DFT results

Within r²SCAN molecular dynamics, a primary In recoil in ordered In₀.₅Ga₀.₅As (single 18.8 eV PKA trajectory in CuAu-ordered zinc blende, 144-atom cell, T = 0 K, struck atom bonded to 4 As, kicked about 3° off [001] and 50° from the nearest bond, line passing 2.0 Å from the As atom 1.7 Å ahead) is found to have a number of As lattice sites left unoccupied of 0.00, a number of Ga lattice sites left unoccupied of 0.00, a number of In lattice sites left unoccupied of 1, a number of surviving interstitials, off-site atoms and antisites of 1, a number of atoms relocated to another lattice site of their own species of 1 and a final PKA distance d_final from its starting site of 5.7 Å.